| Compound | Space group | Case | Method | Remark | Result |
|---|---|---|---|---|---|
| wurtzite GaN | P63mc | Mg on Ga's site next to P on N's site, in its lowest form at each charge | HSE06 | not checked against measurements | defect relaxation volume for q = 0 16.3 Å3; formation energy sensitivity to equibiaxial tensile strain in the (001) plane for the defect with charge 0, ∂E_form/∂ε -424 meV/%; slope of defect formation energy vs. axial tensile strain, uniaxial stress in the [100] direction, q = 0 -144 meV/% |
| ordered Hf0.5Zr0.5O2 | Pc, No. 7 | (F_O + Sr_Hf) complex, an ordered alloy, in its lowest form at each charge | r2SCAN | not checked against measurements | relaxation volume at charge -1, Fermi level at the top of the valence band 13.5 Å3; charge-state -1 relaxation volume, Fermi level pinned to the conduction band edge 11.4 Å3; ∂E^f/∂ε_biax, (001) plane, tensile ε > 0, q = -1, EF = VBM -222 meV/%; formation energy strain slope, uniaxial tension ∥ [100], q = -1, EF − E_VBM = 0 -53 meV/% |
| zincblende gallium(III) arsenide | - | (Se_As + Si_As) complex, in its lowest form at each charge | DD-r²SCAN | - | defect relaxation volume for q = 0 2.3 Å3; lowest (most negative or least positive) strain derivative of the formation energy among defect orientations, (001) biaxial tension, q = 0 -14 meV/%; maximum dE_f/dε over defect orientations for biaxial tensile strain in the (001) plane, charge state 0 -9 meV/%; lowest slope of formation energy vs. tensile strain among defect orientations, uniaxial stress along [110], charge 0 -7 meV/%; rate of change of the formation energy with uniaxial-stress tensile strain along [110], q = 0, highest value over orientations -5 meV/% |
| 4H-silicon carbide | - | (Al_Si + O_C) complex, in its lowest form at each charge | HSE06 | not checked against measurements | relaxation volume at charge -1, Fermi level at the top of the valence band 5.7 Å3; charge-state -1 relaxation volume, Fermi level pinned to the conduction band edge 5.3 Å3; ∂E^f/∂ε_biax, (001) plane, tensile ε > 0, q = -1, EF = VBM -119 meV/%; lowest slope of formation energy vs. tensile strain among defect orientations, uniaxial stress along [100], charge -1, Fermi level at the valence band maximum -130 meV/%; strain coefficient of the formation energy (tension positive) for uniaxial loading along [100] with free lateral relaxation, most positive over orientations, charge -1, Fermi level at EV 14 meV/% |
| B1 magnesia | - | (N_O + Ti_Mg) complex, in its lowest form at each charge | HSE06 | not checked against measurements | defect relaxation volume for q = 0 3.9 Å3 |
| monoclinic hafnium dioxide | - | (Ca_Hf + W_Hf) complex, in its lowest form at each charge | DD-r²SCAN | not checked against measurements | relaxation volume at charge -2, Fermi level at the top of the valence band 8.0 Å3; charge-state -2 relaxation volume, Fermi level pinned to the conduction band edge 5.5 Å3 |
| alpha-quartz silicon dioxide | - | (C_O + Li_i) complex, in its lowest form at each charge | HSE06 | not checked against measurements | defect relaxation volume for q = 0 10.3 Å3 |
| cubic scandium(III) oxide | Ia-3, No. 206 | (Al_Sc + F_O) complex, in its lowest form at each charge | r2SCAN | not checked against measurements | relaxation volume at charge -1, Fermi level at the top of the valence band -2.9 Å3; charge-state -1 relaxation volume, Fermi level pinned to the conduction band edge -4.2 Å3; (dE_f/dε_∥)_min over orientations, (001) biaxial strain, tension positive, q = -1, EF = E_VBM 17 meV/%; (dE_f/dε_∥)_max over orientations, (001) biaxial strain, tension positive, q = -1, EF = E_VBM 50 meV/%; lowest slope of formation energy vs. tensile strain among defect orientations, uniaxial stress along [110], charge -1, Fermi level at the valence band maximum -11 meV/%; strain coefficient of the formation energy (tension positive) for uniaxial loading along [110] with free lateral relaxation, most positive over orientations, charge -1, Fermi level at EV 44 meV/% |
| nickel (Ni) | Fm-3m, No. 225 | bound vacancy–boron pair, ferromagnetic, B next to 8 Ni | RPBE | rough, from a coarse k-mesh | relaxation volume -4.7 Å3 |
| zincblende zinc(II) selenide | - | Au_Zn, in its lowest form at each charge | DD-r²SCAN | not checked against measurements | relaxation volume at charge +1, Fermi level at the top of the valence band 7.6 Å3; charge-state +1 relaxation volume, Fermi level pinned to the conduction band edge 18.8 Å3; (dE_f/dε_∥)_min over orientations, (001) biaxial strain, tension positive, q = +1, EF = E_VBM -58 meV/%; (dE_f/dε_∥)_max over orientations, (001) biaxial strain, tension positive, q = +1, EF = E_VBM -10 meV/%; lowest slope of formation energy vs. tensile strain among defect orientations, uniaxial stress along [110], charge +1, Fermi level at the valence band maximum -59 meV/%; strain coefficient of the formation energy (tension positive) for uniaxial loading along [110] with free lateral relaxation, most positive over orientations, charge +1, Fermi level at EV 0 meV/% |
| C | Fd-3m | As on C's site next to Be on C's site, in its lowest form at each charge | HSE06 | - | defect relaxation volume for q = 0 12.7 Å3; formation energy sensitivity to equibiaxial tensile strain in the (001) plane for the defect with charge 0, ∂E_form/∂ε -655 meV/%; lowest slope of formation energy vs. tensile strain among defect orientations, uniaxial stress along [110], charge 0 -399 meV/%; rate of change of the formation energy with uniaxial-stress tensile strain along [110], q = 0, highest value over orientations -250 meV/% |
| zincblende aluminum arsenide | - | (Be_Al + Be_Al) complex, in its lowest form at each charge | HSE06 | not checked against measurements | relaxation volume at charge -1, Fermi level at the top of the valence band -20.8 Å3; charge-state -1 relaxation volume, Fermi level pinned to the conduction band edge -17.3 Å3; (dE_f/dε_∥)_min over orientations, (001) biaxial strain, tension positive, q = -1, EF = E_VBM 96 meV/%; (dE_f/dε_∥)_max over orientations, (001) biaxial strain, tension positive, q = -1, EF = E_VBM 116 meV/%; lowest slope of formation energy vs. tensile strain among defect orientations, uniaxial stress along [110], charge -1, Fermi level at the valence band maximum 34 meV/%; strain coefficient of the formation energy (tension positive) for uniaxial loading along [110] with free lateral relaxation, most positive over orientations, charge -1, Fermi level at EV 77 meV/% |